Simulation summary

Fm-3m VN(100) on Fm-3m Na2Se(111)
functional: r2SCAN+rVV10
remark: this method failed a lab check: work of separation
work of separation: 0.42 J/m²

R-3m Y2C(10-14) on I4/mmm K2MgH4(001)
functional: r2SCAN+rVV10
remark: this method failed a lab check: work of separation
work of separation: 0.26 J/m²

film of Mo(110) on VC(001)
functional: r2SCAN+rVV10
work of separation: 4.23 J/m²
work of adhesion (at most twice the metal's surface energy): 4.23 J/m²
contact angle: 75 degrees
spacing: 1.46 Å

BaZrO₃(110) with a NbAs₂(001) overlayer
functional: r2SCAN+rVV10
remark: this method failed a lab check: work of separation
work of separation: 1.51 J/m²

ZnAs₂(100) with a ScPt₃(100) overlayer
functional: r2SCAN+rVV10
remark: this method failed a lab check: work of separation
work of separation: 2.48 J/m²

BaGeF₆(011̄2) with a FeCo(110) overlayer
functional: r2SCAN+rVV10
remark: this method failed a lab check: work of separation
work of separation: 0.59 J/m²

I4/mmm Gd2BiO2(001) on F-43m ZnS(100)
functional: r2SCAN+rVV10
remark: this method failed a lab check: work of separation
work of separation: 2.62 J/m²

Pnma TiSi(110) on Pm-3m YPt3(110)
functional: r2SCAN+rVV10
work of separation: 4.24 J/m²
shortest distance across: 2.25 Å
contact potential: -0.81 eV